Q: What does r2SCAN+rVV10 give for the reaction AsH3(g) + Cl* → AsH2* + HCl(g) (exchange with a surface group; the molecule's H atom bonds to the surface group's Cl atom, and the rest of the molecule stays on the surface) at a surface In atom on otherwise bare InAs(110) (H bonded to a neighbouring As, A = 1.57 nm² per cell) (remark: not checked against measurements; no saddle was found)?
A: The activation barrier from the adsorbed state is 1.39 eV.

Task: estimate the HSE06-D3(BJ)//r2SCAN+rVV10 result for the ligand transfer F* + SiH2Cl2 → Cl* + SiH2FCl, which hands Cl to a top Al atom (originally bonded to 3 O and 3 F) on fluorinated α-Al2O3(0001), with 15.3 F per nm² (1.37 nm² cell) (remark: not checked against measurements; a surface atom is also pulled from its site).
Answer: reaction energy before product desorption, relative to the separated reactants 1.75 eV

Task: estimate the B3LYP-D4/C-PCM result for the fourth transition state in the aqueous cleavage of the Ge-O bond of Ge(OH)-OGeOH (a cluster model of GeO) by HF with H3O⁺ (3 further explicit waters, etchant at 1 mol/L, its parts already together, associative path; at this point: Ge-O forms and Ge-O breaks).
Answer: germanium–oxygen separation along the bond to the leaving group 3.460 angstrom, imaginary frequency magnitude 32 cm^-1, forming Ge–O bond distance 2.078 angstrom and angle of the bond being formed to the leaving-group bond 146 degrees

Task: estimate the B3LYP-D4/C-PCM with no outer waters result for aqueous [WO2(C2HO4)2(C2H2O4)(H2O)] (distorted octahedral, singlet, ligand bound by 3 carboxyl O, protonated at carboxyl O ×4; ligand, in any protonation state: oxalate).
Answer: length of the shortest bond between W and a carboxyl O of the ligand 1.985 angstrom, longest bond distance between W and a carboxyl O of the ligand 2.267 angstrom, tungsten–oxo bond distance 1.720 angstrom and W–O(H2O) bond length 2.277 angstrom

Task: estimate the DFT-HSE06 result for the manganese–oxygen complex (MnGa–ON) in hexagonal GaN (lowest formation energy configuration for each q) (remark: not checked against measurements).
Answer: trace of the relaxation volume tensor for q = +1, E_F at the VBM 2.0 Å3, defect relaxation volume in charge state +1 at E_F = E_CBM 8.1 Å3, strain derivative of the defect formation energy, dE_f/dε, for biaxial tension in the (001) plane, q = +1, E_F at the VBM -128 meV/%, minimum ∂E_form/∂ε over orientations, uniaxial tension along [100] with lateral relaxation, charge state +1, Fermi level at E_v -56 meV/% and formation energy change per unit tensile strain under [100] uniaxial stress, highest value over orientations, q = +1, E_F at the valence band maximum -37 meV/%

Q: What does DFT-PBEsol give for polar orthorhombic (Pca21) ZrO2 with N on 3.12% of the anion sites and compensating vacancies on 1.56% of the O sites ((001) film at -2% biaxial strain, Zr32O61N2 cell, uniform polarization reversal through the tetragonal structure) (remark: the same calculation in r2SCAN+rVV10 missed its lab check; real films switch at far lower fields)?
A: The intrinsic E_c from the steepest slope of the path (forward) is 8.5 MV/cm and the homogeneous-switching coercive field from the path's steepest slope, backward is 6.7 MV/cm.

Task: estimate the LAK on r2SCAN geometries result for a Zn atom (bonded to 3 O; to 4 O without the defect; 3.62 Å from the defect) at interstitial H (charge -1; as H on metal; nearest metals Zn at 1.8 Å, In at 1.9 Å, Ga at 2.9 Å, Zn at 2.9 Å and In at 3.1 Å) in amorphous oxide with a metal composition of In:Ga:Zn = 1:4:1 (remark: such values missed their lab check; a learned potential made the glass; usually not the lowest form at this charge).
Answer: ⁶⁷Zn NQCC (C_Q) -46.8 MHz

Task: estimate the DFT-r2SCAN result for the zinc interstitial (Zn_{i}) in tetragonal Ta (P42/mnm, no. 136).
Answer: Bader charge on Zn -0.97 e, Zn site moment, m(Zn) 0 μ_B, relaxation volume 17.0 Å3 and minimum Zn-Ta distance 2.35 angstrom

Q: What does r2SCAN ΔSCF on r2SCAN+rVV10 geometries give for a C atom (in C4H10Al; bonded to 2 H, C and Al, and to Al of the surface) of reacted AlEt3 (split into C4H10Al (on Al and N) and C2H5 (on Al)) on bare AlN(10-10) (coverage 1.08 per nm²) (remark: not checked against measurements; other products may be lower)?
A: The binding-energy shift ΔE_B of the C 1s level relative to C with 2 H, C and Al as neighbors in gaseous Et3Al is -0.18 eV, the initial-state effect on the C 1s BE shift, referenced to C with 2 H, C and Al neighbours in gas-phase triethylaluminium is 1.26 eV and the carbon 1s core-level shift, final-state component, relative to C bonded to 2 H, C and Al in gaseous triethylaluminum (TEAl) is -1.44 eV.

Task: estimate the DFT-r2SCAN result for an O atom (bonded to 1 In and 2 Ga; 1.53 Å from the defect) at an O vacancy with one H 4.4 Å away (charge +1; as H on metal; the missing O was bonded to 1 In and 2 Ga; the metals nearest to the vacant site are Ga at 2.1 Å, Ga at 2.5 Å, In at 2.7 Å, In at 3.1 Å and Ga at 3.2 Å) in In-Ga-O in the amorphous phase (In:Ga at. ratio 2:1) (remark: such values missed their lab check; a learned potential made the glass; the sign means little, as η is near 1).
Answer: ¹⁷O C_Q -5.00 MHz and quadrupolar asymmetry parameter η_Q 0.94

Q: What does ωB97M-V//ωB97X-D3(BJ) give for the vapor-phase ligand metathesis of Ti(CH3)Cl3 with Zn(C2H5)2 giving Ti(C2H5)(CH3)Cl2 and Zn(C2H5)Cl (remark: not checked against measurements; part of the path wasn't followed, so the barrier may be higher)?
A: The H(TS) − ΣH(isolated reactants) at 298 K for the singlet path is 0.3 kJ mol⁻¹.

Task: estimate the DFT-r2SCAN result for the aluminum–vacancy complex (AlMg–VO) in rock salt MgO (charge +1, atom: O with 1 Al at 1.94 Å and 5 Mg at 2.12 to 2.26 Å, 1.9 Å from the defect).
Answer: ground-state partial charge on oxygen from Bader analysis -1.68 e and shift in the QTAIM atomic charge of O from its value in the defect-free crystal -0.01 e

Task: estimate the HSE06-D3//r2SCAN+rVV10 result for CF2 adsorbed on α-cristobalite SiO2(101) with 4.9 NH2 per nm² (0.61 intact molecules per nm²) (remark: not checked against measurements; the surface is metastable, as it has a lower form; at best metastable, as a reacted form is lower in r2SCAN+rVV10).
Answer: adsorption energy (negative if bound) -0.58 eV

Q: What does DFT-r2SCAN give for Ti_Co at the Si-terminated CoSi2(111)/Ta-terminated WC-type TaN(0001) coincidence interface (Γ = 1/0.86 atoms/nm², 7:12 interface supercell, twisted by 10.9°, TaN lattice strained -2.2% and -2.2%) (remark: not checked against measurements; an idealized interface, with no sites tried inside the TaN; the conductor would break within itself first)?
A: The free-surface segregation energy from its most stable form, off the lattice sites beside an empty Co site, in bulk CoSi2 (negative if bound) (solute on the CoSi2 fracture surface) is -0.35 eV.

Q: What does r2SCAN+rVV10 give for the removal of one surface atom as PdCl2(g) on initially unpassivated palladium (111) surface with chlorine adsorbed to an areal density of 11.4 atoms/nm² (surface unit cell of 0.79 nm²) (remark: not checked against measurements; a rebuilt layer, which a real surface needn't reach; an upper bound; its electronic state is in doubt; r2SCAN+rVV10's magnetism here may be an artefact)?
A: The removal energy at the easiest site found, with any ligands taken from the surface is 2.92 eV.

Q: What does RPBE//r2SCAN+rVV10 give for the ligand transfer F* + Al(C2H5)3 → C2H5* + AlF(C2H5)2, which hands C2H5 to a top Al atom (originally bonded to 6 F) on α-AlF3(01-12) at the hexacoordinated surface site (surface unit cell of 1.92 nm²) (remark: not checked against measurements)?
A: The ΔE_min of the bound states found relative to the separated reactants is -0.44 eV.